Simulation summary

At the a mean-field microkinetic model on optB88-vdW//rev-vdW-DF2 (worse than guessing on published processes) level, the Mo(PhMe)2/purge/NH3/purge recipe for thermal ALD of Mo on Mo(110) (doses: 10 Pa for 2 s then 100 Pa for 10 s, with 5 s purges) (remark: this model missed its lab check; the model has no sink for the precursor's carbon, so any that stays limits growth; no growth of Mo, with solid C favoured; that may be false, as this functional puts deposition too far uphill) shows a net Mo GPC at 200 °C of 0.00 atoms/nm², a net Mo GPC at 300 °C of 0.00 atoms/nm² and a net Mo GPC at 400 °C of 0.00 atoms/nm². At the HSE06 level, the Cl_O defect in monoclinic zirconium oxide (P21/c, monoclinic) (charge +2, spin 1/2, on the O site with 3 Zr at a mean 2.09 Å, about C1 symmetry, nucleus: Zr with 7 O at 2.06 to 2.30 Å and 1 Cl at 2.95 Å, 2.19 Å from the atom with the most spin) (remark: this charge is never the stable one; the isotropic part lacks core polarization) shows a ⁹¹Zr dipolar hyperfine term T (A∥ = a_iso + 2T) of 0.36 MHz. At the r2SCAN with half a core hole level, an O atom (neighbours Ga at 1.78 Å (which has 4 O), Ga at 1.85 Å (4 O), In at 2.16 Å (6 O); 2.92 Å from the defect) at an O vacancy (charge +2; the missing O was bonded to 1 In and 2 Ga; nearest metals Ga at 2.6 Å, In at 2.7 Å, Ga at 2.8 Å, Zn at 3.3 Å and Ga at 3.3 Å) in a-In–Ga–Zn–O with cation ratio In:Ga:Zn = 2:1:2 (1 eV broadening, energy scale calibrated to ZnO's measured peak) (remark: such values missed their lab check; a learned potential made the glass) shows an oxygen K-edge XAS onset (0.25 Mb cross-section threshold) of 532.50 eV, a centre of gravity of the oxygen K-edge X-ray absorption spectrum over 528–548 eV of 539.18 eV, an oxygen K-edge absorption peak energy (1st of 3 peaks) of 534.5 eV, an absorption peak position E_peak at the O K edge (peak 2 of 3) of 536.3 eV and an O K-edge XANES peak position (peak 3 of 3) of 538.0 eV. According to r2SCAN+rVV10//rev-vdW-DF2, cleavage of adsorbed HI into coadsorbed H and I on an Ru(0001) surface with a preexisting I coverage of 5.9 nm⁻² (1.02 nm² cell) (remark: the same calculation in rev-vdW-DF2 missed its lab check on clean surfaces' barriers; the clean surface's value is doubtful; the saddle is mainly another motion than the bond's breaking) has a transition-state destabilization relative to the clean surface, both energies referenced to the gas (positive = less stable) of 0.21 eV. At the LAK + Boltzmann transport with a constant mean free path level, BaPtSb (P-6m2, hexagonal) (r2SCAN structure) (remark: the same calculation in r2SCAN missed its lab check; without dispersion, so weakly bound layers or chains may lie too far apart; so anisotropic that a polycrystal's value can lie far from the mean) shows an ordinary Hall coefficient for B ∥ a and ω_cτ ≪ 1 at 295 K (R_H < 0 for electrons) of 7.21 ×10⁻¹⁰ m³/C, an initial slope dρ_H/dB of the ordinary Hall resistivity at 295 K for B ∥ c (negative if electron-like) of 5.64 ×10⁻¹⁰ m³/C and an ordinary Hall effect (OHE) coefficient averaged over orientations at 295 K (weak field, negative for electrons) of 6.69 ×10⁻¹⁰ m³/C. At the r2SCAN+rVV10 level, an O atom (in Cl4HMoO; bonded to H and Mo; donating an H bond to O) of the adsorbed product of the step O-H* + MoOCl4 → O-MoCl4(OH)* on α-cristobalite SiO2(101) with 4.9 single silanols per nm² (coverage 0.61 per nm²) (remark: the product may have lower forms) shows an O-H bond distance of 1.01 Å, an O-Mo bond distance of 1.81 Å, a H···O distance of the donated hydrogen bond of 1.61 Å and a height along the surface normal, measured from the adsorbate-free slab's topmost heavy atom of 1.1 Å. According to ωB97X-D3(BJ), gaseous TaCl3(OH)⁻ (singlet, anion of: trichloro(hydroxo)tantalum) has a θ_max(Cl–Ta–O) of 174 deg. According to r2SCAN+rVV10, polar orthorhombic (Pca21) ZrO2 with Sr on 3.12% of the cation sites and compensating vacancies on 1.56% of the O sites (clamped to the polar phase's (001) plane at -3% biaxial strain, in its own lowest orientation, one quasi-random Zr31SrO63 cell) has an effective coordination number of strontium of 6.1, a d_mean(Sr), bond length of 2.438 Å, an effective coordination number of zirconium of 6.6, a d_mean(Zr), bond length of 2.135 Å, an effective coordination number of oxygen of 3.3 and a d_mean(O), bond length of 2.135 Å.